{"compound": "MnPtPd2", "space_group": "P4/mmm", "method": "DFT-PBEsol", "volume [Å³/atom]": 14.3}
{"compound": "Mg6SnO8", "space_group": "Fm-3m", "system": "+1.5% biaxial strain in the (001) plane", "method": "HSE06+BSE", "589 nm refractive index with excitonic contributions included": 1.845}
{"compound": "CoAu3Al4", "space_group": "P-3m1", "method": "PET-OMat-S (machine-learned potential)", "remark": "without LO-TO splitting", "top zone-centre optical mode [1/cm]": 277}
{"compound": "InB4P5", "space_group": "R3m", "method": "PET-MAD-S 1.6 (machine-learned potential)", "elastic stiffness constant C11 [GPa]": 266.2, "elastic stiffness constant C12 [GPa]": 66.21, "elastic stiffness constant C13 [GPa]": 12.51, "elastic stiffness constant C33 [GPa]": 64.87, "elastic stiffness constant C44 [GPa]": -28.82}